compound  space group  system  method  area fraction of {010} facets in the Wulff shape [%]
NbMoB  Cmcm  face: (0 1 0)  PBEsol  3